HSE06 gives the silver tungsten oxide Ag3W2O8 (space group No. 12) a mean atomic volume of 16 A^3/atom.
r²SCAN predicts that Cu2Ga (space group I4/mmm) (no spin) has a mean atomic volume of 13 A^3/atom.
r²SCAN gives the aluminum molybdenum oxide AlMo3O6 (space group No. 150) a mean atomic volume of 10 A^3/atom.
r²SCAN predicts that the calcium silver magnesium oxide CaAg4MgO4 (space group No. 164) has a mean atomic volume of 13 A^3/atom.
r²SCAN+D4 gives the tantalum rhodium germanide TaRhGe (space group No. 62) a mean atomic volume of 15 A^3/atom.
r²SCAN gives the gallium hafnium oxide GaHf2O4 (space group No. 166) a mean atomic volume of 16 A^3/atom.
r²SCAN gives the barium bismuth tin fluoride BaBiSnF7 (space group No. 29) a mean atomic volume of 17 A^3/atom.
r²SCAN predicts that the scandium iridium boride Sc2Ir2B (space group No. 26) has a mean atomic volume of 14 A^3/atom.
r²SCAN predicts that the tantalum silicide TaSi (space group No. 62) has a mean atomic volume of 15 A^3/atom.
r²SCAN gives the strontium calcium indium nitride SrCa2In2N4 (space group No. 15) a mean atomic volume of 16 A^3/atom.
r²SCAN predicts that Zn3CoTaN4 (space group P21/c) has a mean atomic volume of 13 A^3/atom.
r²SCAN+rVV10 gives the aluminum tin nitride AlSnN (space group No. 164) a mean atomic volume of 19 A^3/atom.